formula, case, method, remark, "solute binding energy at the most stable site relative to an interstitial site in bulk Ru, negative if bound [eV]"
hcp Ru Σ7 (0001) twist grain boundary containing B, one solute atom per 1.33 nm², RPBE, the same calculation in r2SCAN missed its lab check, -1.22